First-principles data

According to DFT-PBEsol, substitutional Ga on the W site at the 1/2⟨111⟩ 71° mixed dislocation in cubic tungsten (W) in Im-3m (b = 1/2⟨111⟩, ξ ∥ ⟨111⟩, (110) glide plane, defect repeated periodically every 8.2 Å along the line) has a Ga nearest-neighbour distance at the dislocation core of 2.49 Å, a Loewdin partial charge of the gallium atom at the dislocation core of -0.80 e, a distance of the lowest-energy site from the dislocation core centre of 1.2 Å and a percentage excess in Voronoi volume at its preferred site in the pristine core of -3.1 %.